Computed values

With AM05, we obtain for neutral V_{Al} in ordered Nb₃Al₀.₅Ga₀.₅ (Pm3̄) (supercell of 32 atoms) an electronic density of states near the Fermi level (within about 0.4 eV) of 1.296 states/eV per atom.

With GGA-PBE, we obtain for Zn substituting for Ni (3-fold site) in Fe3Ni20B6 (Fm-3m) (1 in 20) (remark: doubtful: the average over energy may be far from the value at the Fermi level itself, and can even change the other way) an electronic density of states near the Fermi level (within about 0.4 eV) of 0.772 states/eV per atom and a DOS spin polarization near E_F of -25.66 %.

Calculations on Ga_{Ge} (next to 3 Ge and 1 Sn) in SnGeSi (P3m1) (sublattice concentration 1/8) with GGA-PBEsol yield an electronic density of states near the Fermi level (within about 0.4 eV) of 0.132 states/eV per atom.

With GGA-PBE, we obtain for H substituting for C in CSi7 (R3m) (1 in 4) (remark: doubtful: the average over energy may be far from the value at the Fermi level itself, and can even change the other way) an electronic density of states near the Fermi level (within about 0.4 eV) of 0.079 states/eV per atom.

Calculations on neutral V_{Sb} (site 2 of 2) in GeGa₂Sb₂Te₇ (P3m1) (supercell of 36 atoms) with r²SCAN+rVV10 (remark: doubtful: the average over energy may be far from the value at the Fermi level itself, and can even change the other way) yield an electronic density of states near the Fermi level (within about 0.4 eV) of 0.290 states/eV per atom.

Calculations on a neutral Li vacancy in LiCoAs (P4/nmm) (24-atom cell) with GGA-PBEsol yield an electronic density of states near the Fermi level (within about 0.4 eV) of 0.656 states/eV per atom.

With GGA-PBE, we obtain for neutral V_{Si} (site 3 of 3) in MoSi₃C₄ (P3m1) (supercell of 32 atoms) an electronic density of states near the Fermi level (within about 0.4 eV) of 0.282 states/eV per atom.

Calculations on GeSiCSn (R3m) with DFT-LDA yield an electronic density of states near the Fermi level (within about 0.4 eV) of 0.185 states/eV per atom.